DFT results

1. seleninyl difluoride (P21/m), at 1 GPa: rVV10 (remark: without LO-TO splitting) highest Γ-point phonon frequency 963 cm⁻¹